Calculated properties

When rutile TiO2 ((001) film strained 25% of the way to the lattice of RhO2, space group P42/mnm, the ideal rutile cell's axes a ≤ b) is calculated with DFT (PBEsol) (remark: the same calculation in r2SCAN+rVV10 missed its lab check; r2SCAN+rVV10 missed a lab check of how strain shifts anatase's soft mode; undoped rutile TiO2 comes out much too soft), the ω_soft (E ∥ a) is 103 cm-1, the polar soft-mode frequency ω_SM along b is 103 cm-1, the polar soft-mode frequency ω_SM along c is 77 cm-1, the soft-mode dielectric strength normalised to the sum over all polar phonons (E ∥ a) is 0.99, the relative weight of the soft mode in the phonon part of the permittivity (E ∥ b) is 0.99 and the fraction of the c-axis ionic permittivity due to the soft mode is 1.

We ran r2SCAN+rVV10 on SrTiO3 perovskite (1 W_Ti + 1 Sr vacancy per 4 f.u.) (most favorable arrangement found, cell and ions relaxed, space group P1, referred to pseudo-cubic axes a ≤ b ≤ c) (remark: this method missed its lab check; the cell is polar, so this may be a frozen ferroelectric's response; omits the quantum motion that keeps real SrTiO3 non-polar) and found that its ω_soft (E ∥ a) is 102 cm-1, its polar soft-mode frequency ω_SM along b is 102 cm-1, its polar soft-mode frequency ω_SM along c is 126 cm-1, its soft-mode dielectric strength normalised to the sum over all polar phonons (E ∥ a) is 0.45, its relative weight of the soft mode in the phonon part of the permittivity (E ∥ b) is 0.12 and its fraction of the c-axis ionic permittivity due to the soft mode is 0.35.

When perovskite SrTiO3 ((111) film at +3% biaxial strain, space group Cc, pseudocubic axes a ≤ b ≤ c) is calculated with DFT-LDA (remark: the same calculation in r2SCAN+rVV10 missed its lab check; the cell is polar, so this may be a frozen ferroelectric's response; r2SCAN+rVV10 missed a lab check of how strain shifts anatase's soft mode; omits the quantum motion that keeps real SrTiO3 non-polar), the ω_soft (E ∥ a) is 54 cm-1, the polar soft-mode frequency ω_SM along b is 50 cm-1, the polar soft-mode frequency ω_SM along c is 50 cm-1, the soft-mode dielectric strength normalised to the sum over all polar phonons (E ∥ a) is 0.26, the relative weight of the soft mode in the phonon part of the permittivity (E ∥ b) is 0.46 and the fraction of the c-axis ionic permittivity due to the soft mode is 0.43.

When perovskite SrTiO3 with 1 Zr for Ti in 4 formula units ((001) film at +1% biaxial strain, space group P1, pseudocubic axes a ≤ b) is calculated with r2SCAN+rVV10 (remark: this method missed its lab check; for one orientation of the dopants; the cell is polar, so this may be a frozen ferroelectric's response; r2SCAN+rVV10 missed a lab check of how strain shifts anatase's soft mode; omits the quantum motion that keeps real SrTiO3 non-polar), the ω_soft (E ∥ a) is 136 cm-1, the polar soft-mode frequency ω_SM along b is 45 cm-1, the polar soft-mode frequency ω_SM along c is 154 cm-1, the soft-mode dielectric strength normalised to the sum over all polar phonons (E ∥ a) is 0.13, the relative weight of the soft mode in the phonon part of the permittivity (E ∥ b) is 0.13 and the fraction of the c-axis ionic permittivity due to the soft mode is 0.16.

When rutile-structured TiO2 with Y-for-Ti and F-for-O substitutions (2 and 2, respectively, per 8-f.u. supercell) (lowest in energy of the arrangements tried, relaxed to σ_ij = 0, P1 space group, indexed on the ideal rutile cell with a ≤ b) is calculated with r2SCAN+rVV10 (remark: this method missed its lab check; the rutile cell is partly reconstructed; undoped rutile TiO2 comes out much too soft), the ω_soft (E ∥ a) is 234 cm-1, the polar soft-mode frequency ω_SM along b is 240 cm-1, the polar soft-mode frequency ω_SM along c is 93 cm-1, the soft-mode dielectric strength normalised to the sum over all polar phonons (E ∥ a) is 0.11, the relative weight of the soft mode in the phonon part of the permittivity (E ∥ b) is 0.23 and the fraction of the c-axis ionic permittivity due to the soft mode is 0.30.

We ran DFT-LDA on Hf-substituted perovskite SrTiO3 (1 Hf on Ti sites per 4 formula units) (epitaxial (001) film, -1% in-plane biaxial strain, P1 symmetry, axes a_pc ≤ b_pc) (remark: the same calculation in r2SCAN+rVV10 missed its lab check; functionals give different space groups; for one orientation of the dopants; the cell is polar, so this may be a frozen ferroelectric's response; r2SCAN+rVV10 missed a lab check of how strain shifts anatase's soft mode; omits the quantum motion that keeps real SrTiO3 non-polar) and found that its ω_soft (E ∥ a) is 85 cm-1, its polar soft-mode frequency ω_SM along b is 85 cm-1, its polar soft-mode frequency ω_SM along c is 174 cm-1, its soft-mode dielectric strength normalised to the sum over all polar phonons (E ∥ a) is 0.29, its relative weight of the soft mode in the phonon part of the permittivity (E ∥ b) is 0.39 and its fraction of the c-axis ionic permittivity due to the soft mode is 0.25.

We ran r2SCAN+rVV10 on rutile-structured TiO2 ((100) film at -2% biaxial strain, space group Pnnm, the ideal rutile cell's axes) (remark: this method missed its lab check; r2SCAN+rVV10 missed a lab check of how strain shifts anatase's soft mode; undoped rutile TiO2 comes out much too soft) and found that its ω_soft (E ∥ a) is 124 cm-1, its polar soft-mode frequency ω_SM along b is 150 cm-1, its polar soft-mode frequency ω_SM along c is 160 cm-1, its soft-mode dielectric strength normalised to the sum over all polar phonons (E ∥ a) is 0.98, its relative weight of the soft mode in the phonon part of the permittivity (E ∥ b) is 0.97 and its fraction of the c-axis ionic permittivity due to the soft mode is 1.

When TiO2 in the rutile structure with Al on 2 of the Ti sites and 1 O site left vacant in 8 formula units (most energetically favorable configuration examined, (001) film with +2% biaxial misfit strain, symmetry Cm, ideal rutile parent-cell axes a ≤ b) is calculated with DFT (PBEsol) (remark: the same calculation in r2SCAN+rVV10 missed its lab check; the cell is polar, so this may be a frozen ferroelectric's response; r2SCAN+rVV10 missed a lab check of how strain shifts anatase's soft mode; undoped rutile TiO2 comes out much too soft), the ω_soft (E ∥ a) is 233 cm-1, the polar soft-mode frequency ω_SM along b is 233 cm-1, the polar soft-mode frequency ω_SM along c is 127 cm-1, the soft-mode dielectric strength normalised to the sum over all polar phonons (E ∥ a) is 0.10, the relative weight of the soft mode in the phonon part of the permittivity (E ∥ b) is 0.10 and the fraction of the c-axis ionic permittivity due to the soft mode is 0.63.

When BaSnO3 perovskite (epitaxial (111) film, +2% in-plane biaxial strain, R-3c symmetry, axes a_pc ≤ b_pc ≤ c_pc) is calculated with DFT (PBEsol) (remark: the same calculation in r2SCAN+rVV10 missed its lab check; functionals give different space groups; r2SCAN+rVV10 missed a lab check of how strain shifts anatase's soft mode), the ω_soft (E ∥ a) is 116 cm-1, the polar soft-mode frequency ω_SM along b is 116 cm-1 and the polar soft-mode frequency ω_SM along c is 116 cm-1.

We ran DFT-LDA on a superlattice of alternating (111) layers of perovskite SrTiO3 and SrHfO3 (repeat unit of 1 + 3 cation layers, cell fully relaxed in P21/c, pseudocubic a, b, c from shortest to longest) (remark: the same calculation in r2SCAN+rVV10 missed its lab check; omits the quantum motion that keeps real SrTiO3 non-polar) and found that its ω_soft (E ∥ a) is 131 cm-1, its polar soft-mode frequency ω_SM along b is 184 cm-1, its polar soft-mode frequency ω_SM along c is 184 cm-1, its soft-mode dielectric strength normalised to the sum over all polar phonons (E ∥ a) is 0.18, its relative weight of the soft mode in the phonon part of the permittivity (E ∥ b) is 0.14 and its fraction of the c-axis ionic permittivity due to the soft mode is 0.14.

When rutile TiO2 with 2 La for Ti and 2 F for O in 8 formula units (lowest arrangement found, stress-free, space group P1, the ideal rutile cell's axes a ≤ b) is calculated with DFT-LDA (remark: the same calculation in r2SCAN+rVV10 missed its lab check; the rutile cell is partly reconstructed; undoped rutile TiO2 comes out much too soft), the ω_soft (E ∥ a) is 162 cm-1, the polar soft-mode frequency ω_SM along b is 224 cm-1, the polar soft-mode frequency ω_SM along c is 128 cm-1, the soft-mode dielectric strength normalised to the sum over all polar phonons (E ∥ a) is 0.07, the relative weight of the soft mode in the phonon part of the permittivity (E ∥ b) is 0.18 and the fraction of the c-axis ionic permittivity due to the soft mode is 0.11.

When Ba-substituted perovskite SrTiO3 (3 Ba on Sr sites per 4 formula units) (lowest arrangement found, (001) film at -3% biaxial strain, space group P4mm, pseudocubic axes a ≤ b) is calculated with DFT-LDA (remark: the same calculation in r2SCAN+rVV10 missed its lab check; for one orientation of the dopants; the cell is polar, so this may be a frozen ferroelectric's response; r2SCAN+rVV10 missed a lab check of how strain shifts anatase's soft mode; omits the quantum motion that keeps real SrTiO3 non-polar), the ω_soft (E ∥ a) is 183 cm-1, the polar soft-mode frequency ω_SM along b is 183 cm-1, the polar soft-mode frequency ω_SM along c is 174 cm-1, the soft-mode dielectric strength normalised to the sum over all polar phonons (E ∥ a) is 0.20, the relative weight of the soft mode in the phonon part of the permittivity (E ∥ b) is 0.20 and the fraction of the c-axis ionic permittivity due to the soft mode is 0.40.

When KNbO3 perovskite ((001)-oriented film under -1% biaxial strain, monoclinic Cm phase, pseudocubic axes with a ≤ b) is calculated with DFT (PBEsol) (remark: the same calculation in r2SCAN+rVV10 missed its lab check; functionals give different space groups; the cell is polar, so this may be a frozen ferroelectric's response; r2SCAN+rVV10 missed a lab check of how strain shifts anatase's soft mode), the ω_soft (E ∥ a) is 112 cm-1, the polar soft-mode frequency ω_SM along b is 112 cm-1, the polar soft-mode frequency ω_SM along c is 287 cm-1, the soft-mode dielectric strength normalised to the sum over all polar phonons (E ∥ a) is 0.58, the relative weight of the soft mode in the phonon part of the permittivity (E ∥ b) is 0.58 and the fraction of the c-axis ionic permittivity due to the soft mode is 0.65.

When rutile TiO2 with 2 Al for Ti and 1 O vacancy in 16 formula units (lowest arrangement found, (101) film strained 50% of the way to the lattice of IrO2, space group Cm, the ideal rutile cell's axes) is calculated with DFT-LDA (remark: the same calculation in r2SCAN+rVV10 missed its lab check; the rutile cell can't hold a distortion that may lower it; functionals give different space groups; for one orientation of the dopants; the cell is polar, so this may be a frozen ferroelectric's response; r2SCAN+rVV10 missed a lab check of how strain shifts anatase's soft mode; undoped rutile TiO2 comes out much too soft), the ω_soft (E ∥ a) is 87 cm-1, the polar soft-mode frequency ω_SM along b is 87 cm-1, the polar soft-mode frequency ω_SM along c is 58 cm-1, the soft-mode dielectric strength normalised to the sum over all polar phonons (E ∥ a) is 0.37, the relative weight of the soft mode in the phonon part of the permittivity (E ∥ b) is 0.32 and the fraction of the c-axis ionic permittivity due to the soft mode is 0.67.

When anatase TiO2 co-doped with 2 Y on Ti and 2 Cl on O sites per 8 formula units (most stable of the configurations tested, unstressed P-1 structure, axes as in ideal anatase with a ≤ b) is calculated with DFT-LDA (remark: the same calculation in r2SCAN+rVV10 missed its lab check; functionals give different forms of the anatase cell), the ω_soft (E ∥ a) is 141 cm-1, the polar soft-mode frequency ω_SM along b is 141 cm-1, the polar soft-mode frequency ω_SM along c is 96 cm-1, the soft-mode dielectric strength normalised to the sum over all polar phonons (E ∥ a) is 0.12, the relative weight of the soft mode in the phonon part of the permittivity (E ∥ b) is 0.20 and the fraction of the c-axis ionic permittivity due to the soft mode is 0.13.

When Ba-substituted perovskite SrTiO3 (3 Ba on Sr sites per 4 formula units) (lowest arrangement found, (110) film clamped to the lattice of SrRuO3, space group Pmm2, pseudocubic axes a ≤ b) is calculated with r2SCAN+rVV10 (remark: this method missed its lab check; for one orientation of the dopants; the cell is polar, so this may be a frozen ferroelectric's response; r2SCAN+rVV10 missed a lab check of how strain shifts anatase's soft mode; omits the quantum motion that keeps real SrTiO3 non-polar), the ω_soft (E ∥ a) is 188 cm-1, the polar soft-mode frequency ω_SM along b is 188 cm-1, the polar soft-mode frequency ω_SM along c is 103 cm-1, the soft-mode dielectric strength normalised to the sum over all polar phonons (E ∥ a) is 0.18, the relative weight of the soft mode in the phonon part of the permittivity (E ∥ b) is 0.18 and the fraction of the c-axis ionic permittivity due to the soft mode is 0.82.

When CaZrO3 perovskite (film orientation: (001), biaxial strain: -2%, SG: P21/m, axes: pseudocubic, a ≤ b) is calculated with DFT (PBEsol) (remark: the same calculation in r2SCAN+rVV10 missed its lab check; r2SCAN+rVV10 missed a lab check of how strain shifts anatase's soft mode), the ω_soft (E ∥ a) is 206 cm-1, the polar soft-mode frequency ω_SM along b is 82 cm-1, the polar soft-mode frequency ω_SM along c is 114 cm-1, the soft-mode dielectric strength normalised to the sum over all polar phonons (E ∥ a) is 0.22, the relative weight of the soft mode in the phonon part of the permittivity (E ∥ b) is 0.42 and the fraction of the c-axis ionic permittivity due to the soft mode is 0.27.

We ran r2SCAN+rVV10 on anatase-phase TiO2 in which tin replaces 3 of the titanium atoms in 8 formula units (one SQS supercell relaxed to zero stress, P2 symmetry, parent anatase axes, a ≤ b) (remark: this method missed its lab check) and found that its ω_soft (E ∥ a) is 115 cm-1, its polar soft-mode frequency ω_SM along b is 115 cm-1, its polar soft-mode frequency ω_SM along c is 302 cm-1, its soft-mode dielectric strength normalised to the sum over all polar phonons (E ∥ a) is 0.22, its relative weight of the soft mode in the phonon part of the permittivity (E ∥ b) is 0.22 and its fraction of the c-axis ionic permittivity due to the soft mode is 0.30.

When Ba-substituted perovskite SrTiO3 (1 Ba on Sr sites per 4 formula units) ((110) film biaxially strained by +2%, Pm structure, pseudo-cubic cell with a ≤ b) is calculated with DFT-LDA (remark: the same calculation in r2SCAN+rVV10 missed its lab check; for one orientation of the dopants; the cell is polar, so this may be a frozen ferroelectric's response; r2SCAN+rVV10 missed a lab check of how strain shifts anatase's soft mode; omits the quantum motion that keeps real SrTiO3 non-polar), the ω_soft (E ∥ a) is 78 cm-1, the polar soft-mode frequency ω_SM along b is 78 cm-1, the polar soft-mode frequency ω_SM along c is 78 cm-1, the soft-mode dielectric strength normalised to the sum over all polar phonons (E ∥ a) is 0.41, the relative weight of the soft mode in the phonon part of the permittivity (E ∥ b) is 0.41 and the fraction of the c-axis ionic permittivity due to the soft mode is 0.31.